compound	functional	remark	log10 of the forward rate constant in s⁻¹ (200 °C)	log10 of the forward rate constant in s⁻¹ (300 °C)	log10 of the forward rate constant in s⁻¹ (400 °C)	log10 of the backward rate constant in s⁻¹ (300 °C, per site at unit coverages)
reaction Ti(CH3CH(CH3)O)(NH2)* → Ti(CH3CH(CH3)O)(NH)* + H* on N/Ti-terminated TiN(100)	harmonic transition-state theory on rev-vdW-DF2	this method missed its lab check on barriers; the barrier may be too low, as DFT didn't follow the whole path	5.5	6.8	7.7	11.7